Calculated properties

At the DFT (PBE) level, KNi2Se2 (I4/mmm) shows a N(E) within ~0.4 eV of EF of 1.045 states/eV per atom.

At the MACE-MPA-0 (machine-learned potential) level, In4AsP2Sb (I-42m) shows a Voigt–Reuss–Hill shear modulus of 21.49 GPa, a modulus of elasticity (Hill average) of 56.98 GPa, a C11 of 72.94 GPa, a C12 of 46.68 GPa, a C13 of 45.36 GPa and a C33 of 69.92 GPa.

At the revPBE+D3(BJ) level, the rhombohedral LaGaO3 (11-20) surface (R-3c) (t_film = 5.6 Å) shows an electron affinity χ of 2.76 eV.

According to rev-vdW-DF2, WO2Br2 (Pmma) has a formation energy of -1.63 eV atom⁻¹. Experimentally, WO2Br2 (phase not stated) has a formation enthalpy of -170.3 kcal/mol (298 K).